crystal; symmetry; method; ωp [eV]; root-mean-square Fermi velocity [×10⁵ m/s]; λ × ρ0 [×10⁻¹⁶ Ω m²]; smallest intraband plasma frequency [eV]; highest plasma frequency ωp in any direction [eV]; resistivity × MFP along the best axis [×10⁻¹⁶ Ω m²]
TmPt2B; P6222; r2SCAN; 1.65; 2.85; 61.2; 1.34; 2.15; 47.1
LaMg5; Cmmm; r2SCAN; 3.94; 5.02; 16.9; 3.52; 4.33; 13.5
intermetallic VCoPt₃; No. 15; r2SCAN; 2.44; 2.07; 20.0; 1.66; 3.44; 11.8
ZrRhPtCu; Pmmm; r2SCAN; 3.00; 5.39; 34.3; 2.92; 3.10; 31.3